{"formula": "SnSiGe₄N₈", "sg": "Pm, monoclinic", "xc": "HSEsol+SOC", "remark": "doubtful", "hole effective mass (harmonic mean over directions) [m0]": 1.949}